Al3Sn (#139), neutral Al vacancy (site 2 of 2), 32-site supercell by LAK (remark: doubtful) → average DOS within approximately ±0.4 eV of the Fermi level 0.451 states/eV per atom
ordered Ta0.5Nb0.5N (#187) by PW91 → average DOS within approximately ±0.4 eV of the Fermi level 0.191 states/eV per atom
HfWCN (#156), neutral C vacancy, 36-site supercell by LAK → average DOS within approximately ±0.4 eV of the Fermi level 0.376 states/eV per atom
Nb3S4 (P63/m), neutral S vacancy (6-fold site), 28-atom cell by LDA (remark: doubtful) → average DOS within approximately ±0.4 eV of the Fermi level 0.422 states/eV per atom
LaFe4P12 (Im-3), neutral P vacancy, 34-atom cell by LDA → average DOS within approximately ±0.4 eV of the Fermi level 0.263 states/eV per atom
B20 PtAl by optB88-vdW (remark: doubtful) → average DOS within approximately ±0.4 eV of the Fermi level 0.168 states/eV per atom
CdB4Sn (#47), Al-on-Cd substitution, 1-in-4 replacement by r2SCAN+rVV10 → average DOS within approximately ±0.4 eV of the Fermi level 0.254 states/eV per atom
Ta4NbN5 (P-6m2), Mo substituting for Nb, 1 in 4 by PBE → average DOS within approximately ±0.4 eV of the Fermi level 0.073 states/eV per atom